* Sc4Cu3Au in Pmmm: DFT (r2SCAN) unscreened Drude plasma energy 4.95 eV, minimum unscreened plasma energy over polarizations 4.74 eV, lowest plasmon frequency 12.66 eV, negative of the ratio of the real to the imaginary part of the permittivity at 633 nm 0.46, solar absorptance at zero transmittance 40 %, visible light transmittance of a 10 nm film 55 %